Within PET-MAD-S 1.6 (machine-learned potential), NbBi (I41md) is found to have a formation energy of 0.18 eV/atom.

the Ru-Co-Ni compound RuCoNi2 (R3m, No. 160) was studied in r2SCAN+rVV10 (remark: doubtful: it includes the strain energy of another functional's geometry), where its formation energy equals 0.21 eV/atom.